Calculated properties

Task: estimate the AM05 result for K2LaNb5O15 in P4/mbm (-1.2% biaxial strain in the (001) plane).
Answer: electron effective mass 0.69 mₑ

Q: What does r2SCAN give for SrPtF6 in Fm-3m (+4.5% biaxial strain in the (001) plane) (remark: doubtful)?
A: The electron effective mass is 1.94 mₑ.

Task: estimate the GLLB-SC result for W2Mo2SeTe7 in P3m1 (+2% uniaxial strain along [1-100], other dimensions held).
Answer: electron effective mass 0.70 mₑ

Task: estimate the SCAN result for Ti$_3$Si$_5$C$_8$ in P3m1 (using the Zr$_3$Si$_5$C$_8$ cell parameters).
Answer: electron effective mass 1.30 mₑ

Task: estimate the LDA result for NaSb$_3$O$_4$Br$_2$ in Amm2.
Answer: electron effective mass 0.58 mₑ

Q: What does HSE06+D3 give for Al$_2$TeSe$_4$ in C2/m (using the Ga$_2$TeSe$_4$ cell parameters)?
A: The electron effective mass is 0.29 mₑ.

Task: estimate the r2SCAN result for Sr$_3$Ta$_2$O$_8$ in R$\bar{3}$m.
Answer: electron effective mass 0.44 mₑ

Q: What does LDA give for Ge2N2O in Cmc21?
A: The electron effective mass is 0.32 mₑ.

Task: estimate the WC result for Al$_2$Se$_3$ in Imm2.
Answer: electron effective mass 0.19 mₑ

Q: What does HSE06 give for In5AlP6 in Pm (+0.75% biaxial strain in the (010) plane)?
A: The electron effective mass is 0.11 mₑ.

Q: What does HSE03 give for AlInSi2S6 in P312?
A: The electron effective mass is 0.26 mₑ.

Task: estimate the rev-vdW-DF2 result for C$_5$H$_{13}$N$_3$O$_3$ in P$\bar{1}$ (remark: doubtful).
Answer: electron effective mass 6.26 mₑ

Q: What does rVV10 give for C$_{10}$H$_8$Cl$_2$F$_2$N$_2$Pt in P$\bar{1}$?
A: The electron effective mass is 2.15 mₑ.

Q: What does r2SCAN give for InAl$_2$B$_2$Sb$_4$P in Imm2 (remark: doubtful)?
A: The electron effective mass is 0.20 mₑ.

Q: What does r2SCAN+D3(BJ)-ATM give for LiH4PCO3 in P21/c (-2.4% uniaxial strain along [010])?
A: The electron effective mass is 0.60 mₑ.

Q: What does mTASK give for LiZnCdGaSe$_4$ in I$\bar{4}$ (+2.25% equibiaxial strain in (110))?
A: The electron effective mass is 0.25 mₑ.

Task: estimate the vdW-DF2 result for Hf$_2$SnGeO$_8$ in I$\bar{4}$m2 (+2.25% shear, axes [110] and [001]).
Answer: electron effective mass 0.44 mₑ

Task: estimate the r2SCAN result for BiTiBaNaO6 in #216.
Answer: electron effective mass 0.35 mₑ

Q: What does PBEsol give for Al$_5$As$_3$Se$_3$ in Pmm2?
A: The electron effective mass is 0.29 mₑ.

Q: What does r2SCAN give for Al$_8$P$_3$Sb$_5$ in P3m1?
A: The electron effective mass is 0.24 mₑ.

Q: What does LDA give for monoclinic HfO$_2$ (-2.25% equibiaxial strain in (001))?
A: The electron effective mass is 1.21 mₑ.

Task: estimate the PBEsol result for Sr3V2O8 in R-3m (-1.5% biaxial strain in the (0001) plane).
Answer: electron effective mass 2.00 mₑ

Q: What does r2SCAN give for Ge$_6$S$_3$Se$_2$Te in Cm (remark: doubtful: the gap is so narrow that the bands may be inverted)?
A: The electron effective mass is 0.11 mₑ.

Task: estimate the mTASK result for LiNaBi2Te4 in P2/m.
Answer: electron effective mass 0.22 mₑ

Q: What does r2SCAN give for zinc-blende MgSe (+3.38% shear, axes [001] and [110])?
A: The electron effective mass is 0.21 mₑ.

Task: estimate the mBJ result for reidite (ZrSiO$_4$) (+1.5% equibiaxial strain in (110)) (remark: doubtful).
Answer: electron effective mass 4.85 mₑ

Q: What does r2SCAN give for Ba3SSe2 in Immm (remark: doubtful)?
A: The electron effective mass is 0.43 mₑ.

Task: estimate the WC result for K2PbCl4 in C2/m.
Answer: electron effective mass 0.74 mₑ

Q: What does r2SCAN give for spinel CdGa2O4 in Fd-3m (at 4 GPa)?
A: The electron effective mass is 0.24 mₑ.

Q: What does mTASK give for anorpiment (As2S3) in P-1 (at 2 GPa)?
A: The electron effective mass is 0.73 mₑ.

Q: What does PBEsol give for Mg$_2$SnSiAs$_4$ in I$\bar{4}$ (under biaxial strain of +2% in the (100) plane, other dimensions fixed)?
A: The electron effective mass is 0.08 mₑ.

Task: estimate the HSE06 result for MgZn$_5$S$_6$ in C222 (uniaxial strain ∥ [001]: -2%).
Answer: electron effective mass 0.21 mₑ